DFT results

With PBEsol on rescaled r²SCAN geometries, we obtain for a free-standing 2.95 nm thick (001) film of niobium arsenide [I4₁md] (non-symmetric slab, 20 layers of atoms, niobium-terminated upper face decorated with ordered hydrogen adatoms (8.3 nm⁻²), at 300 K, current parallel to the more resistive <100> axis in the film plane) (remark: not checked against measurements; functionals differ widely on its moments) a ballistic conductance per unit width at E − E_F = -0.2 eV of 11.4 G₀/nm, a ballistic conductance per unit width at E − E_F = -0.1 eV of 10.4 G₀/nm, a ballistic conductance per unit width at E − E_F = +0.1 eV of 5.01 G₀/nm and a ballistic conductance per unit width at E − E_F = +0.2 eV of 4.68 G₀/nm.